formula & space group & method & formation energy from the elements [eV/atom] \\
\hline
Ta$_{3}$Fe$_{2}$Si & Pc & DFT-r2SCAN & -0.33 \\